{"compound": "rhombohedral LaBi4AgS8 (lanthanum bismuth silver sulfide)", "space_group": "R3m", "system": "on the lattice of LaIn4AgS8", "method": "DFT (r2SCAN)", "mean distance to the nearest neighbour [Å]": 2.549, "mean distance from the Bi site to its first shell of neighbours [Å]": 2.686}
{"compound": "rhombohedral zirconium disulfide", "space_group": "R-3m", "system": "+3% biaxial strain in the (0001) plane, other dimensions held", "method": "r²SCAN+D3(BJ)", "mean distance to the nearest neighbour [Å]": 2.589, "shortest distance from S to its first shell of neighbours [Å]": 2.589, "longest distance from S to its first shell of neighbours [Å]": 2.589}
{"compound": "ScTaO4", "space_group": "C2/c", "system": "on the lattice of YTaO4", "method": "DFT (PBEsol)", "mean distance to the nearest neighbour [Å]": 1.979, "mean distance from the Sc site to its 8 nearest neighbours [Å]": 2.348}
{"compound": "Ti2PdNi3Al2", "space_group": "P-4m2", "system": "+3% shear strain between [001] and [100]", "method": "DFT (r2SCAN)", "mean distance to the nearest neighbour [Å]": 2.507, "shortest distance from Pd to its first shell of neighbours [Å]": 2.552, "longest distance from Pd to its first shell of neighbours [Å]": 2.641}